Calculated properties

Q: What does RPBE//r²SCAN+rVV10 give for the etch step (*O)2Si(CH3)2 + HF(g) + HF(g) → (*O)SiF(CH3)2 + *OH + HF(g) (HF breaking the Si-O back bond, with a second HF as the proton's relay) on a-SiO₂ with 4.1 Si-CH₃ groups/nm² (Si center, neighbors before reaction O (1.64 Å), O (1.65 Å), C (1.84 Å) and C (1.85 Å), scission of the 1.65 Å bond, 1.45 nm² cell) (remark: r2SCAN+rVV10 missed its lab check on barriers; may include the release of crowding strain; one patch of a glass that a learned potential made; one site of one small amorphous model)?
A: The E(TS) − E(adsorbed reactants) is 1.24 eV, the ΔE‡ measured from the separated reactants is 0.83 eV, the reverse barrier from the adsorbed products is 1.16 eV and the ΔE_overall (maximum of later-state minus earlier-state energy, incl. desorption) is 1.29 eV.

Task: estimate the HSE06-D3(BJ)//r²SCAN+rVV10 with a ωB97M-V cluster correction result for the etch step (*Si)2SiCl2 + H2O(g) → (*Si)SiCl2(OH) + *SiH (H2O breaking the Si-Si back bond; once the site has reacted with 1 Cl2) on (2×1) Si(100) with one chlorine atom chemisorbed on each atom of the surface dimers (1.18 nm² supercell) (remark: r2SCAN+rVV10 missed its lab check on barriers; includes the strain of a crowded layer).
Answer: E(TS) − E(adsorbed reactants) 0.31 eV, ΔE‡ measured from the separated reactants 0.17 eV, backward barrier 1.83 eV and largest energy rise from any state to a later one on the reaction profile (overall barrier) 0.31 eV